[r²SCAN] Sr₂LiSi₃ (Fddd, #70): absorption cross section per unit volume of a small sphere in water from 400 to 700 nm = 11 μm²/μm³, absorption cross section per unit volume of a small sphere in water from 700 to 1350 nm = 5.1 μm²/μm³